Calculated properties

## amorphous SiO2 surface carrying 4.1 × 10¹⁴ OH/cm², band of the O-H stretch of hydrogen-bonded OH bonded to Si (one mode per cell) at the reacting site after the step O-H* + O-SiCl3* → (O)2SiCl2* + HCl (earlier: SiCl4 binds at O-H and loses Cl as HCl), 1.5 nm² per periodic cell
rev-vdW-DF2 results
remark: one small patch, and a learned potential made the glass; the product may have lower forms
average bond length for the stretching mode: 0.978 Å

## gaseous Te(OH)⁺, triplet, cation of: hydroxotellurium
ωB97X-D3(BJ) results
stockholder (Hirshfeld) charge on Te: 0.94 e
charge on the hydroxy group from Hirshfeld population analysis: 0.06 e
Hirshfeld spin on Te: 1.75
Hirshfeld spin population of the OH ligand: 0.25

## ruthenium aluminide in Pm-3m, cubic, Pt_Al center, Δμi ≤ 0 and vacancy E_f ≥ 0 as the only bounds on the rich limits, no limits from other compounds
PBEsol on r2SCAN geometries results
remark: not checked against measurements
heat of solution of bulk platinum at the Ru-rich limit: 0.51 eV
heat of solution of bulk platinum at the Al-rich limit: 1.76 eV

## Cl substituted for Ti at the (011) twin boundary in TiSi2 (C54 structure), 3.53 solute atoms per square nanometre, a-axis shortest, c-axis longest
LAK + Landauer transport results
remark: the same calculation in r2SCAN missed its lab check on pure metals' clean boundaries; may not be converged
solute contribution to the specific grain boundary resistance: 1.04 fΩ m²
area-normalized resistance: 1.85 fΩ m²
⟨R⟩, average electron reflection probability: 53.3 %
Landauer conductance per unit cross-sectional area: 0.2874 ×10¹⁵ S/m²

## porous carbon-doped oxide (SiCOH) with a methyl-to-silicon ratio of 2:3 (Si27C18O45H54 supercell), one triplet O2 molecule, deepest energy well in a single cell, centered 2.64 Å from the closest atom of the undisturbed matrix, with a closest contact of 2.70 Å between O and H
r2SCAN+rVV10 results
remark: not checked against measurements; the glass is a bond-switching model; the search can miss sites where the gas takes an electron or reacts
incorporation energy relative to the isolated gas species (negative if bound): -0.24 eV
E_sol(with ZPE) − E_sol(without ZPE): 0.02 eV

## gas-phase reaction RhCp(CO)(NMe3) → RhCp(NMe3) + CO
PBE0-D3(BJ) results
remark: not checked against measurements
bond dissociation enthalpy, ΔH_298: 227.8 kJ mol⁻¹
entropy change of the reaction at 298 K and 1 bar: 186 J/(mol K)

## O/Ru(0001) with 7.9 O atoms nm⁻² adsorbed on the originally clean surface, 0.76 nm² slab cell
r2SCAN+rVV10 results
remark: from a provisional projection
mean O-Ru ICOHP (added O bonded to 3 Ru, in an hcp hollow): -3.54 eV
mean O-Ru bond order ICOBI (added O bonded to 3 Ru, in an hcp hollow): 0.48

## gas-phase DEA reaction CCl2I + e⁻ → CClI⁻ + Cl
r2SCAN-D4//ωB97X-D3(BJ) results
remark: not checked against measurements
thermodynamic energy threshold E_thr at 0 K: 1.03 eV